DFT results

Q: What does r²SCAN-L give for AlCo$_2$Ni [P4/mmm]?
A: The computed band gap is 0.0 eV.

Q: What does HSE06 give for Li$_2$CdSnTe$_3$Se [Cm]?
A: The formation energy is -0.7 eV/atom.

Q: What does PBEsol give for Rh$_2$PtNiAl$_4$ [R$\bar{3}$m] (+1.5% shear deformation between [1$\bar{1}$00] and [0001]) (remark: without LO-TO splitting)?
A: The highest zone-center phonon frequency is 338 cm-1.

Q: What does MACE-MPA-0 (machine-learned potential) give for SrPbHgO$_2$ICl [Cm] (remark: without LO-TO splitting)?
A: The highest zone-center phonon frequency is 511 cm-1.